Computed values

HISS gives N on O's site near the interface of amorphous SiO2 on amorphous InGaZnO4 (1.3 Å into the amorphous InGaZnO4 from interface 1, at a site bonded to 1 Ga + 2 In) (remark: one site in one model; a metastable level in HSE06; the glass itself may hold the carrier; includes a wider rearrangement of the stack; not converged with the cell's size; an unsure charge correction; the same calculation in HSE06 missed its lab check) a thermodynamic charge-state transition energy (+4/+3) measured from the valence band top of amorphous InGaZnO4 of 3.35 eV.
DFT-r2SCAN gives V_Al with added H near the a-Al2O3/a-InGaZnO4 interface (1.8 Å deep in a-Al2O3, measured from interface 1) (remark: one site in one model; a metastable level in HSE06; the glass itself may hold the carrier; the same calculation in HSE06 missed its lab check) a thermodynamic charge-state transition energy (-1/-2) measured from the valence band top of amorphous InGaZnO4 of 0.30 eV.
DFT-r2SCAN gives near-interface In_Hf in an a-HfO2/a-InGaZnO4 stack (site in the amorphous HfO2 film, 0.4 Å off interface 1, CN = 6 (O)) (remark: one site in one model; a metastable level in HSE06; not converged with the cell's size; the same calculation in HSE06 missed its lab check) a thermodynamic charge-state transition energy (0/-1) measured from the valence band top of amorphous InGaZnO4 of 0.56 eV.